We ran rev-vdW-DF2 on Ru(CH2CHCHCH)(CO)3/Ru(0001) and found that its max. C-O bond length (adsorbate) is 1.25 angstrom and its adsorbate Ru–O bond length is 2.21 angstrom.
When Mo(CH2CHCH2)Cp(CO)2 adsorbed on Mo(110) precovered with 11.4 H per nm² (slab area 1.75 × 10⁻¹⁴ cm² per cell) is calculated with rev-vdW-DF2 (remark: an adsorbed state may be short-lived), the max. C-O bond length (adsorbate) is 1.36 angstrom.
When Al(acac)Cl2 adsorbed on Al-terminated θ-CuAl2(001) (acac: acetylacetonate) is calculated with rev-vdW-DF2 (remark: an adsorbate has partly split), the max. C-O bond length (adsorbate) is 1.50 angstrom and the max. Al-Cl bond length (adsorbate) is 2.84 angstrom.